Computed values

* Ba2SrIn2 [P-3m1, trigonal]: r2SCAN colour CIELAB (L*) 80, colour CIELAB (a*) -5, colour CIELAB (b*) 6, colour CIELAB (C*) 8
* Ba3Pd3Au2 [Cmcm, orthorhombic]: r2SCAN colour CIELAB (L*) 70, colour CIELAB (a*) -1, colour CIELAB (b*) 1, colour CIELAB (C*) 2
* Ti3Rh2Zn [P4/mmm]: r2SCAN colour CIELAB (L*) 74, colour CIELAB (a*) 7, colour CIELAB (b*) 6, colour CIELAB (C*) 9
* CaMg5Ni2 [Immm, orthorhombic]: r2SCAN colour CIELAB (L*) 85, colour CIELAB (a*) -1, colour CIELAB (b*) -5, colour CIELAB (C*) 5
* LaNi2SnSb [P4/nmm, tetragonal]: r2SCAN colour CIELAB (L*) 74, colour CIELAB (a*) 0.00, colour CIELAB (b*) 9, colour CIELAB (C*) 9
* InSn4Bi [C2/m, monoclinic]: r2SCAN colour CIELAB (L*) 93, colour CIELAB (a*) 0.00, colour CIELAB (b*) 1, colour CIELAB (C*) 1
* HfNiPdAl [P63mc, hexagonal]: r2SCAN colour CIELAB (L*) 69, colour CIELAB (a*) 0.00, colour CIELAB (b*) -8, colour CIELAB (C*) 8
* LiPdCd [P3m1, trigonal]: r2SCAN colour CIELAB (L*) 81, colour CIELAB (a*) -1, colour CIELAB (b*) 5, colour CIELAB (C*) 5
* Mg4Pt5Zn [P4/mmm]: r2SCAN colour CIELAB (L*) 82, colour CIELAB (a*) 2, colour CIELAB (b*) 3, colour CIELAB (C*) 4
* ErNi4B [P6/mmm, hexagonal]: r2SCAN colour CIELAB (L*) 83, colour CIELAB (a*) 0.00, colour CIELAB (b*) 3, colour CIELAB (C*) 3
* ZrTiRu [P4/nmm, tetragonal]: r2SCAN colour CIELAB (L*) 79, colour CIELAB (a*) -1, colour CIELAB (b*) 0.00, colour CIELAB (C*) 1
* Ti2TaAl [Cmcm, orthorhombic]: r2SCAN colour CIELAB (L*) 78, colour CIELAB (a*) 0.00, colour CIELAB (b*) 1, colour CIELAB (C*) 1
* MgZr2Pd9 [P4/mmm, tetragonal]: r2SCAN colour CIELAB (L*) 83, colour CIELAB (a*) -3, colour CIELAB (b*) 1, colour CIELAB (C*) 3
* LaZn5 [Cmmm, orthorhombic]: r2SCAN colour CIELAB (L*) 88, colour CIELAB (a*) -1, colour CIELAB (b*) 3, colour CIELAB (C*) 3
* SrAg3Al [Cmcm]: r2SCAN colour CIELAB (L*) 87, colour CIELAB (a*) -1, colour CIELAB (b*) 7, colour CIELAB (C*) 7
* Mo3Ni2N [P4132]: r2SCAN colour CIELAB (L*) 84, colour CIELAB (a*) 0.00, colour CIELAB (b*) 1, colour CIELAB (C*) 1
* Zr3Cu9Al2 [Immm, orthorhombic]: r2SCAN colour CIELAB (L*) 79, colour CIELAB (a*) 2, colour CIELAB (b*) 5, colour CIELAB (C*) 6
* UFe2Ge2 [I4/mmm, tetragonal]: r2SCAN colour CIELAB (L*) 74, colour CIELAB (a*) -1, colour CIELAB (b*) 6, colour CIELAB (C*) 6
* MgPd6Sb2 [P-62m, hexagonal]: r2SCAN colour CIELAB (L*) 80, colour CIELAB (a*) 2, colour CIELAB (b*) 9, colour CIELAB (C*) 9
* V6CoAs [Pm-3, cubic]: r2SCAN colour CIELAB (L*) 84, colour CIELAB (a*) -1, colour CIELAB (b*) 2, colour CIELAB (C*) 2
* AgAu6 [R-3, rhombohedral]: r2SCAN colour CIELAB (L*) 89, colour CIELAB (a*) 2, colour CIELAB (b*) 20, colour CIELAB (C*) 20
* La3Mg2Au3In [Amm2]: r2SCAN colour CIELAB (L*) 82, colour CIELAB (a*) -1, colour CIELAB (b*) 6, colour CIELAB (C*) 6
* Sc4SiSe2S [P2/m, monoclinic]: r2SCAN colour CIELAB (L*) 67, colour CIELAB (a*) -5, colour CIELAB (b*) 8, colour CIELAB (C*) 10
* TiRhPt3 [C2/m, monoclinic]: r2SCAN colour CIELAB (L*) 84, colour CIELAB (a*) -1, colour CIELAB (b*) -2, colour CIELAB (C*) 2